Computed values

compound & space group & method & calculated direct gap E$_g$,dir [eV] \\
\hline
rhombohedral ScGaO$_3$ & R3m & mBJ & 4.182 \\